DFT results

According to r²SCAN molecular dynamics, one impact of a neutral 25 eV He atom on bare (100) face of W (incident along the normal, on a line that passes 1.08 Å from W at the top and 1.44 Å from W 1.5 Å below the top, slab at 0 K, depths below the host's highest atom, negative above it) (remark: one trajectory, not a mean) has a kinetic energy of the slab (at 0.4 fs) of 0.00 eV, a kinetic energy of the slab (at 2.2 fs) of 0.00 eV, a kinetic energy of the slab (at 4.1 fs) of 0.00 eV, a kinetic energy of the slab (at 6 fs) of 0.00 eV, a kinetic energy of the slab (at 8 fs) of 0.01 eV and a kinetic energy of the slab (at 10.2 fs) of 0.16 eV.
At the r²SCAN molecular dynamics level, one impact of a neutral 35 eV Ar atom on fluorinated monoclinic HfO2(-111) at a coverage of 18.3 F nm⁻² (incident along the normal, aimed at a point 0.1 Å from the highest Hf atom, on a line that passes 0.54 Å from F 1.8 Å above the top and 0.10 Å from Hf at the top, slab at 0 K, depths below the host's highest atom, negative above it) (remark: one trajectory, not a mean) shows a kinetic energy of the slab (at 214.7 fs) of 10.39 eV and a kinetic energy of the slab (at 298.1 fs) of 9.22 eV.